Computed values

With r2SCAN+rVV10, we obtain for antipolar Pbca Hf0.5Zr0.5O2 co-doped with 6.25% Al on the cation sublattice and 3.12% F on the anion sublattice (no applied stress, one SQS realization with cell contents Hf15Zr15Al2O62F2) an effective coordination number of oxygen of 3.4, a mean bond length at O sites of 2.124 Å, an effective coordination number of fluorine of 1.7 and a mean bond length at F sites of 1.985 Å.

With r2SCAN+rVV10, we obtain for antipolar Pbca Hf0.5Zr0.5O2 co-doped with 3.12% Y on the cation sublattice and 1.56% F on the anion sublattice (no applied stress, one SQS realization with cell contents Zr16Hf15YO63F) an effective coordination number of oxygen of 3.4, a mean bond length at O sites of 2.142 Å, an effective coordination number of fluorine of 3.0 and a mean bond length at F sites of 2.217 Å.

Calculations on the tetragonal (P42/nmc) phase of ZrO2 with cation-site La on 6.25% of cation sites and anion-site Cl on 3.12% of anion sites (no applied stress, one SQS realization with cell contents Zr30La2O62Cl2) with r2SCAN+rVV10 (remark: the tetragonal cell is distorted, and is tetragonal only on average) yield an effective coordination number of oxygen of 3.3 and a mean bond length at O sites of 2.158 Å.

Calculations on antipolar orthorhombic (Pbca) ZrO2 with La on 9.38% of the cation sites and V on 9.38% of the cation sites (stress-free, one quasi-random Zr26La3V3O64 cell) with r2SCAN+rVV10 yield an effective coordination number of oxygen of 3.0 and a mean bond length at O sites of 2.102 Å.

Calculations on Hf0.5Zr0.5O2 (Pca2₁) doped with Ce at 12.5% of the cation sublattice (in-plane lattice fixed to the polar phase's (001) plane at 0% biaxial strain, most stable orientation of this phase, one Hf14Zr14Ce4O64 special quasirandom structure) with r2SCAN+rVV10 yield an effective coordination number of oxygen of 3.4 and a mean bond length at O sites of 2.153 Å.

Calculations on B1-phase ZnO with Li occupying 8.33% and Sc occupying 8.33% of cation sites (no applied stress, one SQS realization with cell contents Zn40Li4Sc4O48) with r2SCAN+rVV10 yield an effective coordination number of oxygen of 5.9 and a mean bond length at O sites of 2.128 Å.

With r2SCAN+rVV10, we obtain for B1-phase ZnO with Li occupying 8.33% and Y occupying 8.33% of cation sites (no applied stress, one SQS realization with cell contents Zn40Li4Y4O48) an effective coordination number of oxygen of 5.8 and a mean bond length at O sites of 2.142 Å.

Calculations on Sn-doped antipolar orthorhombic Pbca Hf0.5Zr0.5O2 with 6.25% of the cation sites occupied by Sn (in-plane lattice fixed to the polar phase's (001) plane at 0% biaxial strain, most stable orientation of this phase, one Hf15Zr15Sn2O64 special quasirandom structure) with r2SCAN+rVV10 yield an effective coordination number of oxygen of 3.5 and a mean bond length at O sites of 2.138 Å.

Calculations on P21/c ZrO2 with 6.25% of the cations replaced by Ba and 12.5% by Nb (no applied stress, one SQS realization with cell contents Zr26Nb4Ba2O64) with r2SCAN+rVV10 yield an effective coordination number of oxygen of 3.2 and a mean bond length at O sites of 2.127 Å.

With r2SCAN+rVV10, we obtain for antipolar orthorhombic (Pbca) ZrO2 with Ge on 6.25% of the cation sites and Sn on 6.25% of the cation sites (stress-free, one quasi-random Zr28Ge2Sn2O64 cell) an effective coordination number of oxygen of 3.3 and a mean bond length at O sites of 2.126 Å.

With r2SCAN+rVV10, we obtain for vacancy-compensated Pr-doped Pca2₁ Hf0.5Zr0.5O2, Pr on 6.25% of cation sites and vacancies on 1.56% of O sites (no applied stress, one SQS realization with cell contents Hf15Zr15Pr2O63) an effective coordination number of oxygen of 3.3 and a mean bond length at O sites of 2.141 Å.

Calculations on Sr:Hf0.75Zr0.25O2 in the antipolar Pbca phase, 3.12 cation% Sr, with compensating V_O on 1.56% of O sites (no applied stress, one SQS realization with cell contents Hf23Zr8SrO63) with r2SCAN+rVV10 yield an effective coordination number of oxygen of 3.4 and a mean bond length at O sites of 2.133 Å.

Calculations on Na/B co-substituted wurtzite ZnO with cation-site fractions of 8.33% Na and 8.33% B (no applied stress, one SQS realization with cell contents Zn40Na4B4O48) with r2SCAN+rVV10 yield an effective coordination number of oxygen of 3.1 and a mean bond length at O sites of 1.816 Å.

With r2SCAN+rVV10, we obtain for HfO2 in the orthorhombic Pbcn structure with 3.12% Ca and 6.25% Ta substitution on the cation sublattice (no applied stress, one SQS realization with cell contents Hf29Ta2CaO64) an effective coordination number of oxygen of 2.9 and a mean bond length at O sites of 2.074 Å.

With r2SCAN+rVV10, we obtain for antipolar orthorhombic (Pbca) ZrO2 co-doped with 6.25 cat.% Ge and 6.25 cat.% Ti (no applied stress, one SQS realization with cell contents Zr28Ge2Ti2O64) an effective coordination number of oxygen of 3.3 and a mean bond length at O sites of 2.113 Å.